Calculated properties

[DFT-HSE06] Nd2O2Te (space group I4/mmm) (remark: 4f levels left out): calculated E_g (direct) = 2.99 eV
[HSEsol] half-Heusler LiZnP: calculated E_g (direct) = 2.57 eV, crystal density = 3.75 g/cm^3, energy relative to competing phases = -132 meV atom⁻¹